1. gallium zinc oxide (amorphous, 5 Ga per 1 Zn), O atom (bonded to 2 Ga; 3.70 Å from the defect) at an O vacancy (charge +2; the missing O was bonded to 1 Ga and 2 Zn; nearest metals Ga at 2.3 Å, Zn at 2.9 Å, Ga at 2.9 Å, Zn at 2.9 Å and Ga at 3.3 Å): DFT-r2SCAN (remark: such values missed their lab check; a learned potential made the glass) quadrupole coupling C_Q of ¹⁷O 5.28 MHz, field-gradient asymmetry η 0.69
2. V_O near the a-SiO2/a-InGaZnO4 interface, 1.2 Å into the amorphous InGaZnO4 from interface 2: DFT-HSE06 (remark: one site in one model; one charge is only metastable; the glass itself may hold the carrier; an unsure charge correction; this method missed its lab check) transition level above valence band of amorphous InGaZnO4 (0/-1) 3.51 eV, transition level above valence band of amorphous InGaZnO4 (0/-2) 3.05 eV